DFT results

With r2SCAN+D3(BJ), we obtain for ordered Ga0.75Al0.25Se0.75S0.25 (No. 156) a volume per atom of 24 Å^3/atom.